Computed values

Formula, System, Method, Remark, Core-level Ga 2p binding-energy shift (relative to its element's mean in the defect-free film) [eV]
amorphous InGaZnO4 (cooled at 270 K/ps), "Ga atom (neighbours O at 1.81, 1.82, 1.82 and 1.92 Å; nearest metal Zn at 2.89 Å; 2.36 Å from the defect) at interstitial H (charge +1; as a hydroxyl; nearest metals Ga at 2.4 Å, Zn at 2.6 Å, Ga at 2.6 Å, In at 2.7 Å and In at 2.7 Å)", r²SCAN ΔSCF, "not checked against measurements; a learned potential made the glass; without the cell's charged background, about 0.2 eV higher per unit of positive charge", 0.23